Computed values

We ran PBE on a two-dimensional structure of Hf2S2SeTe and found that its VBM depth below vacuum is 4.93 eV.
When a two-dimensional structure of tungsten molybdenum selenide WMoSe4 (in-plane strain: -0.5%, biaxial) is calculated with PBEsol, the VBM depth below vacuum is 5.22 eV.
We ran r2SCAN+rVV10 on a two-dimensional structure of Ge2SeTe (in-plane strain: +2%, biaxial) and found that its VBM depth below vacuum is 4.62 eV.
When a sheet of WMoS4 (-1.5% uniaxial strain in its plane, at right angles to a shortest lattice vector) is calculated with HSE06, the VBM depth below vacuum is 6.25 eV.
We ran PW91 on a sheet of Ga2SeS (remark: doubtful) and found that its VBM depth below vacuum is 5.95 eV.
We ran PBEsol on a sheet of ZnGeBr5Cl (remark: doubtful) and found that its VBM depth below vacuum is 6.96 eV.
We ran LDA on a two-dimensional structure of cadmium tin oxide CdSn3O4 (uniaxial strain of -2% in the sheet plane, transverse to the shortest primitive vector) (remark: doubtful) and found that its VBM depth below vacuum is 4.47 eV.
When a two-dimensional structure of hafnium nitride iodide (HfNI) (in-plane strain: -1%, biaxial) is calculated with PBEsol, the VBM depth below vacuum is 4.87 eV.
When a two-dimensional structure of CdSSeSn (in-plane strain: -0.8%, biaxial) is calculated with SCAN (remark: doubtful), the VBM depth below vacuum is 4.09 eV.
When a two-dimensional structure of gallium(II) telluride (GaTe) is calculated with HSE06, the VBM depth below vacuum is 5.43 eV.
We ran PBE on a two-dimensional structure of GeSb2Se2Te2 (in-plane strain: +1.5%, biaxial) (remark: doubtful) and found that its VBM depth below vacuum is 5.84 eV.
We ran r²SCAN on a sheet of ZrSSe and found that its VBM depth below vacuum is 6.08 eV.
We ran r²SCAN on a sheet of ZrSnS4 (+1% biaxial strain in its plane) and found that its VBM depth below vacuum is 6.94 eV.
When a two-dimensional structure of zinc tin bromide ZnSnBr6 is calculated with PBE+D3(BJ), the VBM depth below vacuum is 6.80 eV.
We ran HSE06@PBE on a two-dimensional structure of indium monoselenide (InSe) and found that its VBM depth below vacuum is 6.43 eV.
When a two-dimensional structure of zirconium titanium tin selenide ZrTiSnSe6 (in-plane strain: -1.2%, biaxial) is calculated with PBEsol, the VBM depth below vacuum is 5.46 eV.